Calculated properties

[ωB97M-V//r2SCAN+rVV10] C2H6 adsorbed on germanium (100)-(2×1) with one OH and one H on every dimer, the OH groups lined up on the same side of the row, undissociated, 0.78 molecules/nm² (remark: not checked against measurements): adsorption energy (negative if bound) = -0.25 eV
[HSE06] an O vacancy with added NH near the interface of SiO2 on the polar faces of 4H-SiC (model 3), 0.8 Å into the amorphous SiO2 from interface 1, the Si face, (0001), of 4H-SiC against SiO2 (remark: one site in one model; the passivant doesn't stay bonded at the defect): net spin moment (charge state -2) = 0.00 μB
[transition-state theory on r2SCAN+rVV10] adsorbed Pt monomer on Mo(110) stretched biaxially by 3% (remark: not checked against measurements): rate per path of hopping in the easiest direction (25 °C) = 410 s⁻¹, rate per path of hopping in the easiest direction (100 °C) = 31000 s⁻¹, rate per path of hopping in the easiest direction (250 °C) = 4.3e+06 s⁻¹, rate per path of hopping in the easiest direction (400 °C) = 6.6e+07 s⁻¹
[DD-r2SCAN] diamond cubic elemental silicon, (H_i–Ag_Si) defect complex, ground-state configuration in each charge state (remark: the spin is unsure): relaxation volume (charge 0) = 13.8 Å³, slope of the formation energy with tensile biaxial strain in the (001) plane (charge 0) = -108 meV/%, slope of the formation energy with tensile strain under uniaxial stress along [110] (charge 0, minimum over orientations) = -72 meV/%, slope of the formation energy with tensile strain under uniaxial stress along [110] (charge 0, maximum over orientations) = -29 meV/%
[r2SCAN] niobium trialuminide (NbAl3) (I4/mmm, No. 139), D0₂₂ structure, uniaxial strain normal to (001), lateral dimensions fixed: true tensile stress (at 1.2% tensile strain) = 3.41 GPa, true tensile stress (at 3% tensile strain) = 8.12 GPa, true tensile stress (at 6% tensile strain) = 14.9 GPa, true tensile stress (at 9% tensile strain) = 20.5 GPa, true tensile stress (at 12% tensile strain) = 24.9 GPa, true tensile stress (at 15% tensile strain) = 28.2 GPa
[r2SCAN on HSE06 geometries] monoclinic zirconium oxide (P2_1/c, No. 14), Mn_Zr, charge 0, spin 3/2, about C1 symmetry, nucleus: O with 1 Mn at 2.03 Å and 3 Zr at 2.18 to 2.29 Å, 2.03 Å from the atom with the most spin: quadrupole coupling eQVzz/h of ¹⁷O = -3.47 MHz, net spin on the atom (in its Voronoi cell) = -0.011 electrons
[r2SCAN] excess W atom in non-crystalline Si4O5N2, charge state +2, averaged over the lowest-energy site in each cell (remark: this method missed its lab check; a learned potential made the glass): distance from W to its nearest atom = 1.96 Å
[rev-vdW-DF2] gaseous Fe(C8H7F3NOS)2 (C8H7F3NOS has SMILES Cc1nc(C=C([O-])C(F)(F)F)sc1C), of the crystal in space group C2/c, Z = 4 (primitive cell): dipole moment = 8.24 D, lowest harmonic wavenumber = 15 cm-1, mean Fe-O bond length = 1.901 Å, mean Fe-N bond length = 2.020 Å